Calculated properties

compound	symmetry	case	method	remark	calculated band-gap energy [eV]
cubic Ba2ScAsO6	Fm-3m, no. 225	-	r2SCAN50	-	8.30
trigonal CdPbSeTe	P3m1, no. 156	-	HSE06 hybrid DFT	-	1.42
monoclinic Mg2Cd4TeSSe4	C2/m, no. 12	-1.5% equibiaxial strain in (001)	HSE06 hybrid DFT	-	0.38
orthorhombic WIr5	Cmmm, no. 65	-	DFT (PBEsol)	-	0.00
trigonal MgYAlGe2	P3m1, no. 156	-	HSE03	-	0.00
Sr2NH	R3m	on the lattice of Ba2NH	SOGGA	-	1.78
orthorhombic PtAg	Pmmn, no. 59	-	HSE06 hybrid DFT	doubtful	0.00
orthorhombic Cu2ZnSiSe2Te2	Fmm2, no. 42	under uniaxial strain of -2% in the [001] direction	HISS	-	1.34